PET-OMAD-S+D3(BJ) (machine-learned potential) gives GaAl4P5 (I-4) (+1.6% biaxial strain in the (001) plane, other dimensions held) a strain-induced change in total energy of 5.888 meV/atom and a half-trace of the in-plane stress tensor (compression negative) of 2.875 GPa. PBEsol gives PbTiO3 (P21/m) (+3% biaxial strain in the (100) plane) a strain-induced change in total energy of 6.386 meV/atom and a half-trace of the in-plane stress tensor (compression negative) of 2.235 GPa. PET-OMat-S+D3(BJ) (machine-learned potential) gives ZrSn<sub>2</sub>S<sub>5</sub>Se (P3m1) (+1.6% biaxial strain in the (0001) plane, other dimensions held) a strain-induced change in total energy of 5.682 meV/atom and a half-trace of the in-plane stress tensor (compression negative) of 2.391 GPa. SevenNet-0 (machine-learned potential) predicts that strontium zincate (R-3m) (+2.4% biaxial strain in the (0001) plane, other dimensions held) has a strain-induced change in total energy of 6.423 meV/atom and a half-trace of the in-plane stress tensor (compression negative) of 2.086 GPa. r2SCAN-L predicts that SnSi<sub>2</sub>Ge<sub>3</sub> (I-4m2) (+1% uniaxial strain along [001]) has a strain-induced change in total energy of -0.773 meV/atom and a uniaxial normal stress (compression negative) of 0.827 GPa. optB86b-vdW gives Ge5SSeTe3 (Cm) (+2% biaxial strain in the (001) plane) a strain-induced change in total energy of 3.812 meV/atom and a half-trace of the in-plane stress tensor (compression negative) of 1.195 GPa. r²SCAN predicts that AgInTe<sub>2</sub>O<sub>8</sub> (C2/m) (+1.5% biaxial strain in the (001) plane) has a strain-induced change in total energy of 1.524 meV/atom and a half-trace of the in-plane stress tensor (compression negative) of 1.028 GPa. GFN1-xTB (tight binding) gives Sn<sub>2</sub>PbSi<sub>5</sub> (P-42m) (-2.25% uniaxial strain along [001]) a strain-induced change in total energy of 2.039 meV/atom and a uniaxial normal stress (compression negative) of -1.041 GPa.